| crystal | space group | case | lab value | method | remark | result |
|---|---|---|---|---|---|---|
| hexagonal intermetallic VIr3 | P6_3/mmc | - | - | r2SCAN+rVV10 | - | theoretical band gap 0.00 eV |
| tetragonal lithium barium scandium arsenide LiBaScAs2 | I-4m2 | - | - | hybrid DFT (HSE06) | - | formation energy -1.29 eV per atom |
| tetragonal intermetallic CoNiZn2 | P4/mmm | - | - | rSCAN | - | density of states within about 0.2 eV of the Fermi level 0.553 states/eV per atom; mean Fermi velocity 3.393 10⁵ m/s |
| TiPt5 | Cmmm | - | - | hybrid DFT (HSE06) | - | density of states within about 0.2 eV of the Fermi level 0.571 states/eV per atom; shear modulus (Hill average) 97.33 GPa; Young's modulus (Hill average) 259.8 GPa; Poisson's ratio (Hill average) 0.335; longitudinal speed of sound in a polycrystal 4.555 km/s; transverse speed of sound in a polycrystal 2.271 km/s |
| tetragonal strontium palladium germanide SrPdGe3 | I4mm | - | band gap 0 eV (BaNiSn3 type, a metal, no gap) | DFT (r2SCAN) | - | theoretical band gap 0.00 eV |
| PbHgSTe | Pmm2 | - | - | DFT (PBEsol) | doubtful: it relaxed to a cell whose proportions differ from the given one's by over 8% | hole mass (harmonic mean over directions) 0.759 m_e |
| monoclinic Ba4SrAu2S7O | Cm | under biaxial strain of -1.5% in the (100) plane | - | PET-MAD-S 1.6 (machine-learned potential) | without LO-TO splitting | highest zone-center phonon frequency 468 cm⁻¹ |
| tetragonal calcium cobalt phosphide CaCo2P2 | I4/mmm | - | - | PBEsol+DMFT | - | largest lasting moment of a d shell in the paramagnet 0.332 μB; largest instantaneous moment of a d shell 1.382 μB; mass enhancement of the quasiparticles 1.593 |